{"formula": "monoclinic HfO2", "sg": "P2_1/c", "case": "Ti_Hf–N_O, charge 0, spin 1/2, on the O site with 3 Hf at a mean 2.08 Å, about C1 symmetry, nucleus: O with 3 Hf at 2.02 to 2.16 Å, 2.81 Å from the atom with the most spin", "xc": "HSE", "remark": "this charge is never the stable one", "isotropic ¹⁷O hyperfine coupling a [MHz]": -9.34, "axial ¹⁷O hyperfine coupling b (A∥ = a + 2b) [MHz]": -4.69, "quadrupole coupling eQVzz/h of ¹⁷O [MHz]": 0.90, "field-gradient asymmetry η": 0.77, "net spin on the atom (in its Voronoi cell) [electrons]": 0.027, "net s spin on the atom (in its PAW sphere) [electrons]": 0.001}